Computed values

We ran r²SCAN+rVV10 on Nb3SeI6Br (space group P3m1) and found that its energy separation between the two highest valence bands is 0.00 eV. When monoclinic Au11NiBa (space group C2/m, No. 12) is calculated with r²SCAN, the net magnetization is 0.00 Bohr magnetons per atom. When monoclinic Mg2SrBa6 (space group C2/m, No. 12) is calculated with r²SCAN, the abs(C_Q) for Mg is 1.46 MHz and the highest-frequency Mg NQR line is 0.402 MHz. We ran r²SCAN+rVV10 on monoclinic Y4GeBiTe2 (space group P2/m, No. 10) and found that its wavelength of the reflectance dip is 440 nm and its reflectivity at the dip is 32 %. We ran r²SCAN on tetragonal SnAu2Mg7 (space group I4/mmm, No. 139) and found that its 450 nm reflectance is 73 %, its 550 nm reflectance is 70 %, its 633 nm reflectance is 60 % and its 650 nm reflectance is 60 %. When orthorhombic Sn3SeS2 (space group Immm, No. 71) is calculated with r²SCAN+rVV10, the ε″ (interband, 0.5 eV) is 20, the ε″ (interband, 0.75 eV) is 16, the ε″ (interband, 1 eV) is 17, the ε″ (interband, 1.25 eV) is 21, the ε″ (interband, 1.5 eV) is 23 and the ε″ (interband, 2 eV) is 33. When Ra3Co2H12 (space group P-3m1) is calculated with r²SCAN, the average Bader charge of Ra is 1.54 e, the average Bader charge of Co is 0.42 e and the average Bader charge of H is -0.45 e. When Y3Sc2Ga3O12 (space group Ia-3d) is calculated with r²SCAN, the principal EFG component V_zz at the Y site is -4.43 ×10²¹ V/m², the Y quadrupolar asymmetry parameter η_Q is 0.46, the principal EFG component V_zz at the Sc site is -1.98 ×10²¹ V/m², the Sc quadrupolar asymmetry parameter η_Q is 0.00, the abs(C_Q) for Sc is 10.6 MHz and the highest-frequency Sc NQR line is 2.26 MHz. We ran r²SCAN on ScZrIn2 (space group P4/mmm) and found that its C11 is 139 GPa, its C12 is 49.4 GPa, its C13 is 64.5 GPa, its C33 is 130 GPa, its C44 is 70.7 GPa and its C66 is 41.8 GPa. We ran r²SCAN+rVV10 on triclinic C18H12AuS12 (space group P-1, No. 2) and found that its lightness (L*) is 47, its color coordinate a* is -2, its colour coordinate b* is -10 and its chroma in the CIE L*a*b* colour space is 10. When trigonal Ga2AgY3 (space group P-3m1, No. 164) is calculated with r²SCAN, the worst-axis resistivity scaling figure of merit ρ_0 × λ is 35.1 ×10⁻¹⁶ Ω m². We ran r²SCAN on orthorhombic In2ScY3 (space group Cmmm, No. 65) and found that its net magnetization is 0.00 Bohr magnetons per atom. We ran r²SCAN+rVV10 on Hg2CdS3 (space group Cc) and found that its first-order pressure coefficient of the electronic gap is 25.9 meV/GPa, its calculated V(dE_g/dV) is -1.61 eV, its calculated rate of change of the minimum vertical gap with the natural logarithm of volume is -1.61 eV and its B is 62.4 GPa. We ran r²SCAN on tetragonal Al3Pt12Nb (space group P4/mmm, No. 123) and found that its real part ε_1 of the complex permittivity for 633 nm light is 12 and its absorptive part ε_2 of the complex permittivity for 633 nm light is 36. We ran r²SCAN on rhombohedral CuNi2Sr (space group R3m, No. 160) (remark: metallic, and in good metals electrons carry most of the heat) and found that its bulk modulus divided by modulus of rigidity is 2.24, its longitudinal sound velocity is 4.46 km/s, its sound velocity v_T (shear mode) is 2.36 km/s, its mean sound velocity v_m is 2.64 km/s, its Debye temperature is 297 K and its minimum lattice thermal conductivity is 0.73 W m⁻¹ K⁻¹. We ran r²SCAN on monoclinic Ag3RbSeS (space group C2/m, No. 12) and found that its m*_h,b is 0.23 m_e, its hole effective mass at 9 degrees from the direction perpendicular to the bc plane is 3.7 m_e and its valence-band hole effective mass at an angle of 9° to c is 8.9 m_e. We ran r²SCAN on monoclinic NbHfY2N4 (space group P2/m, No. 10) and found that its average Bader charge of Y is 1.81 e, its average Bader charge of Hf is 2.20 e, its average Bader charge of Nb is 1.88 e and its average Bader charge of N is -1.92 e. We ran r²SCAN on hexagonal CoTi3Hf3Te2 (space group P-62m, No. 189) and found that its C11 is 215 GPa, its C12 is 94.2 GPa, its C13 is 90.3 GPa, its C33 is 197 GPa and its C44 is 90.7 GPa. When tetragonal Au3NiHf2 (space group P4mm, No. 99) is calculated with r²SCAN, the formation energy per atom is -0.59 eV per atom. We ran r²SCAN + spin-orbit coupling on Ti2VPd (space group P42/mmc) and found that its orbital moment μ_L of V for spins parallel to the c axis is -0.027 μ_B and its m_orb(V) for M ∥ a is -0.019 μ_B. We ran r²SCAN+rVV10 on orthorhombic MgRbCs2Cl5 (space group Immm, No. 71) and found that its electron DOS mass m_de is 0.47 m_e, its N_c at 300 K is 8.2e+18 cm⁻³, its E_CB2 − E_CB1 is 0.70 eV, its effective mass of holes is 2.6 m_e, its hole density-of-states effective mass is 4.5 m_e and its valence band effective density of states N_v at 300 K is 2.4e+20 cm⁻³. We ran HSE on CdBeSe2 (space group Cm) and found that its calculated smallest direct gap is 2.46 eV and its calculated SOC-corrected band gap is 2.40 eV. We ran r²SCAN on orthorhombic In2IrLa5 (space group Pbam, No. 55) and found that its lightness (L*) is 78, its color coordinate a* is -2, its colour coordinate b* is 10 and its chroma in the CIE L*a*b* colour space is 10. When SrLa2Zn (space group P4/mmm) is calculated with r²SCAN, the C11 is 51.9 GPa, the C12 is 22.0 GPa, the C13 is 14.9 GPa, the C33 is 38.5 GPa, the C44 is 15.8 GPa and the C66 is 15.2 GPa. When AgTa2O6 (space group P4/mmm) is calculated with HSE, the calculated single-spin-channel band gap is 3.83 eV. When cubic Ga6MnLa2 (space group Fm-3m, No. 225) is calculated with r²SCAN, the optical absorption per unit volume of a small spherical particle in water between 400 and 700 nm is 14 μm²/μm³ and the optical absorption per unit volume of a small spherical particle in water between 700 and 1350 nm is 4.5 μm²/μm³. When AlCrSe3 (space group P21/m) is calculated with r²SCAN+rVV10, the electron effective mass m* (in-plane) is 2.5 m_e, the electron DOS mass m_de is 3.3 m_e, the N_c at 300 K is 1.5e+20 cm⁻³, the energy separation to the next conduction band of the same spin is 0.30 eV, the effective mass of holes is 1.6 m_e and the in-plane m_h* is 1.1 m_e. We ran r²SCAN on monoclinic Ti7Ga2O6 (space group C2/m, No. 12) and found that its C44 is 110 GPa, its C55 is 102 GPa, its C66 is 103 GPa, its C15 is -6.4 GPa, its C25 is 28.1 GPa and its C35 is -23.0 GPa. We ran r²SCAN+rVV10 on orthorhombic Ag2Sr3Sb3 (space group Cmcm, No. 63) and found that its real part ε_1 of the complex permittivity for 633 nm light is 8.5 and its absorptive part ε_2 of the complex permittivity for 633 nm light is 9.0. When monoclinic KC3O4N3 (space group C2/m, No. 12) is calculated with HSE, the calculated smallest direct gap is 1.91 eV and the calculated SOC-corrected band gap is 1.61 eV. We ran r²SCAN on tetragonal Nb4HfSb4 (space group I4/m, No. 87) and found that its N(E_F) including spin-orbit coupling is 0.44 per eV per atom. We ran r²SCAN on rhombohedral Ga3CuPt2 (space group R-3c, No. 167) and found that its width of the hyperbolic frequency range is 0.00 eV and its mean interband ε″ (800–2500 nm) is 31.